First-principles data

rev-vdW-DF2 run on Pb4SSe3 (Pmm2), started as Pm finished: formation energy = -0.59 eV/atom
DFT (PBEsol) run on InVSe4 (P21/c), +0.5% uniaxial strain along [010] finished: longest distance from Se to its first shell of neighbours = 2.913 Å, mean transverse strain = -0.123 %
PET-MAD-S 1.6 (machine-learned potential) run on Cs2ZrWCl6 (P-3m1) finished: lowest optical phonon at the zone centre (negative if imaginary) = -140.0 cm⁻¹
HSEsol run on ordered Sc0.75In0.25N (C2/m), (001)-plane biaxial strain: +2.25% finished: theoretical band gap = 1.96 eV
r2SCAN meta-GGA run on RuCo2NiSi8 (R3m), at 7.5 GPa finished: density of states within about 0.4 eV of the Fermi level = 0.277 states/eV per atom
DFT (PBEsol) run on rutile NbO2 finished: density of states within about 0.2 eV of the Fermi level = 0.501 states/eV per atom
PBE+rVV10L run on AgCuO2 (C2/m), (001)-plane biaxial strain: -2% finished: density of states within about 0.2 eV of the Fermi level = 0.336 states/eV per atom, mean Fermi velocity = 2.109 10⁵ m/s, energy relative to the unstrained cell = 4.518 meV/atom, mean in-plane stress, positive in tension = -2.733 GPa
DFT (PBE) run on Ba2SrHf3O9 (Amm2), at the lattice parameters of Ba2SrTi3O9 finished: mean electron effective mass = 0.43 m_e
DFT (PBE) run on Pb2BiTaO6 (P4/mmm) (remark: without LO-TO splitting) finished: highest zone-center phonon frequency = 718 cm-1
DFT (PBE) run on SnSi5C2Ge4 (Cm), +1.6% uniaxial strain along [100] finished: lattice constant a = 16.62 Å, lattice constant b = 3.725 Å, lattice constant c = 7.508 Å, density = 4.213 g/cm³, mean distance to the nearest neighbour = 2.154 Å, shortest distance from C to its first shell of neighbours = 1.916 Å
PET-OMat-S (machine-learned potential) run on Ni3Fe (R-3m), (11-20) biaxial strain, ε∥ = +1%, ε⊥ = 0 finished: energy relative to the unstrained cell = 2.934 meV/atom, mean in-plane stress, positive in tension = 4.140 GPa
vdW-DF-cx run on ZnSiN2 (P3m1) finished: formation energy = -0.77 eV/atom